{"compound": "Ag4Cu3", "space_group": "I4/mmm", "method": "HSE12s", "volume [Å³ per atom]": 15}
{"compound": "Sc2C3N6", "space_group": "R-3c", "system": "at 2.5 GPa", "method": "HSE06 hybrid DFT", "theoretical smallest direct gap [eV]": 4.770}
{"compound": "YSc4AlN6", "space_group": "P3m1", "method": "GGA-PBEsol", "shear modulus (Hill average) [GPa]": 144.4, "Young's modulus (Hill average) [GPa]": 351.7, "elastic constant C11 [GPa]": 402.3, "elastic constant C12 [GPa]": 118.4, "elastic constant C13 [GPa]": 98.42, "elastic constant C33 [GPa]": 435.0}
{"compound": "W2C", "space_group": "P-31m", "method": "TM", "theoretical band gap [eV]": 0.0, "observed": "W2C (orthorhombic, Pbcn): band gap = 0 eV (metallic, no gap)"}
{"compound": "NbMo3", "space_group": "Immm", "method": "GGA-PBEsol", "formation energy [eV per atom]": -0.1}
{"compound": "SrPdSe", "space_group": "I41md", "method": "PET-OMat-S (machine-learned potential)", "elastic constant C44 [GPa]": 16.18, "Poisson's ratio (Hill average)": 0.346, "longitudinal speed of sound in a polycrystal [km/s]": 3.719, "transverse speed of sound in a polycrystal [km/s]": 1.805, "elastic Debye temperature [K]": 208.5}
{"compound": "Ba2TiSnO6", "space_group": "P4/mmm", "system": "P4/mmm order with 67% unlike pairs", "method": "rigid-ion Morse (force field)", "volume [Å³ per atom]": 13}
{"compound": "ordered In0.2Al0.4Ga0.4Sb", "space_group": "Cm", "system": "Cm ordering", "method": "HSE06 hybrid DFT", "energy relative to the Imm2 order [meV/atom]": -0.507}